{"formula": "Ni₃RuY₄", "sg": "I4/mmm", "case": "biaxially strained by -1.5% in the (001) plane", "xc": "hybrid DFT (HSE06)", "calculated band gap [eV]": 0.00}
{"formula": "GaYO₃", "sg": "Pm3̄m", "case": "using the LaGaO₃ cell parameters", "xc": "DFT (r2SCAN)", "calculated band gap [eV]": 3.18}
{"formula": "NiLaSb₂", "sg": "P4/nmm", "xc": "MS2", "calculated band gap [eV]": 0.00}
{"formula": "CdAu₂GeS₄", "sg": "I4̄2m", "case": "using the Ag₂CdGeS₄ cell parameters", "xc": "B1WC", "calculated band gap [eV]": 0.36}
{"formula": "Al₅Zn₃Sr₂", "sg": "P4̄m2", "xc": "WC", "calculated band gap [eV]": 0.00}
{"formula": "AgFe4MnSe8", "sg": "F-43m", "xc": "hybrid DFT (HSE06)", "remark": "not the ground state", "calculated band gap [eV]": 0.00}
{"formula": "CsNaMgPb", "sg": "Ama2", "xc": "HSE12s", "calculated band gap [eV]": 0.00}
{"formula": "HfNbW2Si2", "sg": "Amm2", "xc": "HISS", "calculated band gap [eV]": 0.00}